At the RPBE on r²SCAN+rVV10 geometries level, single Nb atom on freestanding pristine monolayer 1H-MoTe2 (remark: the same calculation in r2SCAN+rVV10 missed its lab check; the top is a crossing of two electronic states) shows a transition-state energy for penetration relative to the free atom of -1.03 eV.
According to harmonic transition-state theory on r²SCAN+rVV10//rev-vdW-DF2, the reaction CH3O* → HCHO* + H* on Ru(10-15) (remark: the same calculation in rev-vdW-DF2 missed its lab check on barriers) has a log10 of the rate constant of the forward reaction in s⁻¹ at 200 °C of 8.6, a log10 of the rate constant of the forward reaction in s⁻¹ at 300 °C of 9.2, a log10 of the rate constant of the forward reaction in s⁻¹ at 400 °C of 9.7 and a log10 of the reverse rate coefficient in s⁻¹ per surface site at 300 °C, for unit coverages of the reacting species of 6.8.
According to LDA, rock salt Al0.75Sc0.25N with Ge on 18.8% of the cation sites and compensating vacancies on 6.25% of the cation sites (stress-free, one quasi-random Al24Sc12Ge9N48 cell) (remark: not checked against measurements) has a unit-cell edge length a of 4.171 Å.
At the rev-vdW-DF2 on r²SCAN+rVV10 geometries level, one Ta atom on a free-standing octahedral (1T) HfSe2 monolayer missing one Se atom from its upper face (remark: not checked against measurements; may not be converged) shows a through-layer migration barrier for an atom landing on the upper face, relative to its landing site of 1.23 eV and a penetration barrier from below, relative to the landing site of 1.62 eV.
At the transition-state theory on rev-vdW-DF2//r²SCAN+rVV10 level, the reaction O-H* + Hf(NMe2)4 → O-Hf(NMe2)3* + HNMe2 (Hf(NMe2)4 = tetrakis(dimethylamido)hafnium) at a full inhibitor layer of butanethiol (bound by BuSH + OH* → C4H9S* + H2O; 5.2 per nm²) on amorphous InGaZnO4 with 6.9×10¹⁴ OH/cm² (1.16 nm² periodic slab, gas held at 10 Pa) (remark: not checked against measurements; from a constrained structure, not a true saddle; one patch of a glass that a learned potential made; the slab has a lower form; with estimated vibrations) shows a log k (base 10, k in s⁻¹) for the surface reaction from the adsorbed state at 250 °C of -42.6.
At the DD-r²SCAN level, the Al_Zr–N_O pair in ordered Hf0.5Zr0.5O2 (Pc) (ordered alloy, lowest-energy configuration for each charge state) (remark: not checked against measurements) shows a V_rel (q = -1, E_F = VBM) of -1.2 Å³ and a relaxation volume in charge state -1 with the Fermi level at the conduction band minimum of -3.4 Å³.
According to r²SCAN-D4//rev-vdW-DF2, gaseous Al2(OSiMe3)2Cl4 in the saturated vapor over solid Al2(OSiMe3)2Cl4 (2 formula units per primitive cell of the P21/c molecular crystal) (remark: the same calculation in rev-vdW-DF2 missed its lab check on differences between like compounds; melting and decomposition are ignored; this method overstates metal-organics' vapor pressures, on average over tenfold) has an amount fraction at the temperature at which the equilibrium vapour pressure is 1 Torr of 1.
At the r²SCAN-D4//ωB97X-D3(BJ) level, the gas-phase ion-pair formation e⁻ + SnH2Ph → SnHPh⁺ + H⁻ + e⁻ (remark: not checked against measurements) shows a thermochemical threshold at 0 K of 9.03 eV.
According to RPBE, fcc Rh Σ3(111)[1-10] symmetrical tilt grain boundary with W solute (1 solute atom per 0.75 nm²) (remark: only its sign in r2SCAN was checked against measurements) has a free-surface minus interface segregation energy per solute atom (Rice-Wang, negative = embrittling), with the most stable site on either fracture surface of -0.29 eV.
At the optB88-vdW//rev-vdW-DF2 level, *Mo(PF3)6 → *Mo(PF3)5 + *PF3 on the Si-terminated (110) facet of Mo3Si (remark: this method puts whole depositions too far uphill; a ligand is bound by another atom than usual) shows an energy of reaction with all species adsorbed separately of -0.98 eV.
At the r2SCAN level, a Ga atom (neighbours O at 1.85, 1.86 and 1.92 Å; nearest metal Ga at 3.02 Å; 1.77 Å from the defect) with the most spin in its sphere at an O vacancy (charge +1; the missing O was bonded to 2 Ga and 2 Zn; nearest metals Ga at 1.8 Å, Zn at 2.1 Å, Ga at 2.4 Å, Zn at 2.5 Å and Ga at 3.4 Å) in amorphous Ga-Zn mixed oxide with a molar Ga-to-Zn ratio of 2:1 (remark: not checked against measurements; a learned potential made the glass; this method's Ga and In couplings were 30 to 70% too small in two measured radicals; the isotropic part lacks core polarization; this form is never the stable one in HSE06) shows an isotropic hyperfine parameter for ⁶⁹Ga of 3040 MHz, a principal hyperfine parameter A_ii(⁶⁹Ga), smallest by absolute value of 2961 MHz, a ⁶⁹Ga hyperfine principal value (intermediate in magnitude) of 2962 MHz and a largest-magnitude ⁶⁹Ga A-tensor principal component of 3196 MHz.
At the HSE06 level, MnP-type IrSi (Pnma) (remark: not checked against measurements; the lattice has imaginary phonons at 295 K in one or more functionals) shows a ρλ along the a axis at constant λ of 84.8 ×10⁻¹⁶ Ω m², a ρλ along the b axis at constant λ of 8.35 ×10⁻¹⁶ Ω m², a resistivity–mean free path product for transport along c, constant-λ approximation of 26.6 ×10⁻¹⁶ Ω m² and a directionally averaged resistivity–mean free path product, constant-λ approximation of 17.7 ×10⁻¹⁶ Ω m².
According to PBEsol, polar o-ZrO2 co-doped on the cation sublattice with Gd (12.5%) and Ta (12.5%) (stress-free, Zr24Gd4Ta4O64 SQS supercell, one configuration) (remark: not checked against measurements) has a unit-cell edge length a of 5.274 Å, a cell parameter b of 5.077 Å and a unit-cell parameter c of 5.099 Å.
At the r²SCAN+rVV10 level, the etch step *OH + *OH → *O + H2O(g) (H2O forming from OH and a neighbouring OH; once the site has reacted with 2 HF) on MgO(100) (clean surface) (1.41 nm² slab model) shows an E_HOMO of the reacted slab (E_vac = 0, any gas product removed) of -5.98 eV, a lowest unoccupied energy level of the slab relative to vacuum after the reaction step and removal of any gaseous product of -2.25 eV and a change in supercell dipole along the outward surface normal, from the pre-reaction surface to the post-reaction surface free of gaseous products of 0.09 e Å.
At the r²SCAN with semicore states level, a Ga atom (bonded to 4 O at 1.80 to 1.89 Å) in amorphous In-Ga oxide (In:Ga = 1:1) (defect-free, quenched sample 3) (remark: such values missed their lab check; a learned potential made the glass) shows a ⁷¹Ga QCC (C_Q) of -19.3 MHz.
According to HSE06 on r²SCAN+rVV10 geometries, a substrate-free cubic CeO2 film (Fm-3m fluorite phase, (110) orientation, 3 cation layers) (clean slab) (remark: not checked against measurements) has a γ_surf (mean of both faces) of 1.3 J/m^2, an energy relative to the bulk cubic (fluorite, Fm-3m) phase of 1102.3 meV per cation and an absolute vacuum-level difference between the two surfaces of 0.00 eV.